{"formula": "hydroxylated monoclinic ZrO2(-111) facet bearing 4.5 bridging OH groups per square nanometer", "case": "reaction O-H* + Ru(PhEt)(Et-chd) → O-Ru(PhEt)(Et-chd·H)* (Ru(PhEt)(Et-chd) = (1-ethyl-1,4-cyclohexadiene)(ethylbenzene)ruthenium), 1.33 nm² cell, gas at 10 Pa", "xc": "transition-state theory on optB88-vdW//r2SCAN+rVV10", "remark": "r2SCAN+rVV10 missed its lab check on sticking probabilities; a lower path may exist; with estimated vibrations", "log k (base 10, k in s⁻¹) for the surface reaction from the adsorbed state at 250 °C": 0.5}
{"formula": "amorphous Si2N2O with 1.7 NH2, 3.4 OH and 3.4 NH per nm²", "case": "reaction N-H* + MoF6 → N-MoF5* + HF, 1.18 nm² cell, gas at 10 Pa", "xc": "transition-state theory on optB88-vdW//r2SCAN+rVV10", "remark": "r2SCAN+rVV10 missed its lab check on sticking probabilities; includes a surface proton's move; its edge-sharing tetrahedra may be unusually reactive; one patch of a glass that a learned potential made; the slab has a lower form; with estimated vibrations", "log k (base 10, k in s⁻¹) for the surface reaction from the adsorbed state at 250 °C": 2.8}
{"formula": "amorphous HfO2 with 6.7 OH per nm²", "case": "reaction HfCp2Cl2 → Hf(C5H5)2Cl* + Cl* (HfCp2Cl2 = dichlorobis(cyclopentadienyl)hafnium), 1.19 nm² cell, gas at 10 Pa", "xc": "transition-state theory on optB88-vdW//r2SCAN+rVV10", "remark": "r2SCAN+rVV10 missed its lab check on sticking probabilities; a lower path may exist; one patch of a glass that a learned potential made", "log k (base 10, k in s⁻¹) for the surface reaction from the adsorbed state at 250 °C": 4.8}
{"formula": "amorphous SiO2 with 4.1 OH/nm²", "case": "reaction O-H* + Mo(NMe2)4 → O-Mo(NMe2)3* + HNMe2 (Mo(NMe2)4 = tetrakis(dimethylamido)molybdenum) at a full inhibitor layer of acetic acid (bound by AcOH + OH* → C2H3O2* + H2O; 3.4 per nm²), 1.45 nm² cell, gas at 10 Pa", "xc": "transition-state theory on rev-vdW-DF2//r2SCAN+rVV10", "remark": "not checked against measurements; from a constrained structure, not a true saddle; one patch of a glass that a learned potential made; the slab has a lower form; with estimated vibrations", "log k (base 10, k in s⁻¹) for the surface reaction from the adsorbed state at 250 °C": 3.2}
{"formula": "clean TiN(100)", "case": "reaction [C5H7O2]* + MoOCl4 → Cl* + [C5H7O2]MoOCl3* at a full inhibitor layer of acetylacetone (enol) (bound by Hacac → C5H7O2* + ½ H2; 3.4 per nm²), 1.78 nm² cell, gas at 10 Pa", "xc": "transition-state theory on optB88-vdW//r2SCAN+rVV10", "remark": "not checked against measurements; each molecule is taken to wait as the bound ion; from a constrained structure, not a true saddle; its electronic state is in doubt; the adsorbed precursor is ionized, so this holds only at about one per cell; the top may be a constrained point on the way into the layer; with estimated vibrations", "log k (base 10, k in s⁻¹) for the surface reaction from the adsorbed state at 400 °C": -6.6}
{"formula": "bare Ru(0001)", "case": "reaction Ru(C6H6)(chd) → Ru(chd)* + C6H6* (Ru(C6H6)(chd) = (benzene)(1,3-cyclohexadiene)ruthenium) at a full inhibitor layer of butanethiol (bound by BuSH → C4H9S* + ½ H2; 5.7 per nm²), 1.57 nm² cell, gas at 10 Pa", "xc": "transition-state theory on rev-vdW-DF2//r2SCAN+rVV10", "remark": "not checked against measurements; a surface atom is drawn up, over an unknown barrier; from a constrained structure, not a true saddle; the top may be a constrained point on the way into the layer; with estimated vibrations", "log k (base 10, k in s⁻¹) for the surface reaction from the adsorbed state at 250 °C": -56.3}
{"formula": "clean Mo(110) surface", "case": "reaction [C4H9S]* + AlEt3 → Et* + [C4H9S]AlEt2 (AlEt3 = triethylaluminium) at a full inhibitor layer of butanethiol (bound by BuSH → C4H9S* + ½ H2; 5.9 per nm²), less one molecule per cell,, 1.54 nm² cell, gas at 10 Pa", "xc": "transition-state theory on optB88-vdW//r2SCAN+rVV10", "remark": "not checked against measurements; a higher saddle may lie on the way; from a constrained structure, not a true saddle; the top may be a constrained point on the way into the layer; with estimated vibrations", "log k (base 10, k in s⁻¹) for the surface reaction from the adsorbed state at 250 °C": -11.3}
{"formula": "NH2/NH-terminated amorphous Si3N4 (4.3 NH2/nm², 4.3 NH/nm²)", "case": "reaction [C5H7O2]* + RuCpEt(CO)2 → [C5H7O2]Ru(C5H5)Et(CO)* + CO (RuCpEt(CO)2 = dicarbonyl(cyclopentadienyl)(ethyl)ruthenium) at a full inhibitor layer of acetylacetone (enol) (bound by Hacac + NH2* → C5H7O2* + NH3; 3.4 per nm²), less one molecule per cell,, 1.16 nm² cell, gas at 10 Pa", "xc": "transition-state theory on rev-vdW-DF2//r2SCAN+rVV10", "remark": "not checked against measurements; an unconfirmed saddle; its edge-sharing tetrahedra may be unusually reactive; one patch of a glass that a learned potential made; the slab has a lower form; with estimated vibrations", "log k (base 10, k in s⁻¹) for the surface reaction from the adsorbed state at 250 °C": -11.1}
{"formula": "clean W(110) surface", "case": "reaction Mo(cht)(CO)3 → C10H7MoO3* + H* (by C-H scission; Mo(cht)(CO)3 = tricarbonyl(cycloheptatriene)molybdenum) at a full inhibitor layer of trimethoxy(propyl)silane (bound by Si(nPr)(OMe)3 → SiC5H13O2* + CH2O* + ½ H2; 2.0 per nm²), 1.48 nm² cell, gas at 10 Pa", "xc": "transition-state theory on optB88-vdW//r2SCAN+rVV10", "remark": "not checked against measurements; an unconfirmed saddle; the inhibitors move aside, over an unknown barrier; with estimated vibrations", "log k (base 10, k in s⁻¹) for the surface reaction from the adsorbed state at 250 °C": -9.6}
{"formula": "amorphous TiO2 with 4.1 OH/nm²", "case": "reaction O-H* + Hf(MeCp)2Me2 → O-Hf(MeCp)Me2* + MeCpH (Hf(MeCp)2Me2 = dimethylbis(methylcyclopentadienyl)hafnium), 1.46 nm² cell, gas at 10 Pa", "xc": "transition-state theory on rev-vdW-DF2//r2SCAN+rVV10", "remark": "this method missed its lab check on sticking probabilities; an upper limit; one patch of a glass that a learned potential made; with estimated vibrations", "log k (base 10, k in s⁻¹) for the surface reaction from the adsorbed state at 250 °C": 2.4}
{"formula": "amorphous Al2O3 with 7.2 OH/nm²", "case": "reaction Mo(CO)6 → Mo(CO)5* + CO at a full inhibitor layer of methanesulfonic acid (bound by MeSO3H + OH* → CH3SO3* + H2O; 3.6 per nm²), less one molecule per cell,, 1.11 nm² cell, gas at 10 Pa", "xc": "transition-state theory on optB88-vdW//r2SCAN+rVV10", "remark": "not checked against measurements; from a constrained structure, not a true saddle; one patch of a glass that a learned potential made; the slab has a lower form; with estimated vibrations", "log k (base 10, k in s⁻¹) for the surface reaction from the adsorbed state at 250 °C": -3.9}
{"formula": "clean Co(0001) surface", "case": "reaction [C6H17N2Si]* + HfCl4 → Cl* + [C6H17N2Si]HfCl3* at a full inhibitor layer of bis(dimethylamino)dimethylsilane (bound by SiMe2(NMe2)2 → SiC6H17N2* + ½ H2; 0.7 per nm²), 1.47 nm² cell, gas at 10 Pa", "xc": "transition-state theory on rev-vdW-DF2//r2SCAN+rVV10", "remark": "not checked against measurements; from a constrained structure, not a true saddle; with estimated vibrations", "log k (base 10, k in s⁻¹) for the surface reaction from the adsorbed state at 250 °C": -2.2}
{"formula": "amorphous MoO3 with an OH density of 4.1 nm⁻², as a model of native Mo oxide", "case": "reaction butanal → butanal* (bound by its C and its O), 1.46 nm² cell, gas at 10 Pa", "xc": "transition-state theory on HSE06-D3(BJ)//r2SCAN+rVV10", "remark": "r2SCAN+rVV10 missed its lab check on sticking probabilities; a lower path may exist; one patch of a glass that a learned potential made; with estimated vibrations", "log k (base 10, k in s⁻¹) for the surface reaction from the adsorbed state at 250 °C": 0.8}